DFT results

At the r²SCAN+rVV10 level, monolayer CuInP2S6 in the CuInP2S6-type structure (at +4% biaxial strain, in a form with the mobile ion in the middle plane, moved towards the phosphorus, on the polar form's lattice) (remark: not checked against measurements) shows an energy relative to the polar form of 304.57 meV per 10-atom cell.